First-principles data

Crystal; Symmetry; Case; Theory; Remark; Seebeck coefficient at 900 K (doping 1e+18 per cm³) [μV/K]; Seebeck coefficient at 900 K (doping 1e+19 per cm³) [μV/K]; Seebeck coefficient at 900 K (doping 1e+20 per cm³) [μV/K]; Seebeck coefficient at 900 K (doping 1e+21 per cm³) [μV/K]
Hg2GeSe4; I-4; holes; r2SCAN + spin-orbit coupling; The undoped crystal's own electrons and holes change the coefficient by 10 μV/K or more up to 10¹⁹ per cm³ at 900 K, and the second set's often at heavier doping and lower temperature too. Those values hang on the gap, and on giving electrons and holes the same relaxation time. r2SCAN usually makes a gap too narrow. HSE06 gives these bands a gap of 1.14 eV; 183; 500; 320; 162
CaAs3; #2; valence-band holes; r2SCAN + spin-orbit coupling; The undoped crystal's own electrons and holes change the coefficient by 10 μV/K or more up to 10¹⁹ per cm³ at 300 K, up to 10²⁰ at 600 K and up to 10²⁰ at 900 K, and the second set's often at heavier doping and lower temperature too. Those values, of which some even have their sign reversed, hang on the overlap, and on giving electrons and holes the same relaxation time. r2SCAN can close a real gap; -18; -7; 83; 83
SiSeS; #46; mobile electrons; r2SCAN + spin-orbit coupling; -; -642; -444; -251; -98
MgSn2O3; Pnma; electrons; r2SCAN + spin-orbit coupling; -; -620; -425; -241; -110